Calculated properties

r²SCAN run on Mg4Ga8Sn4AsN15(311) surface [Cm] (remark: may be polar) finished: surface energy = 1.5 J/m²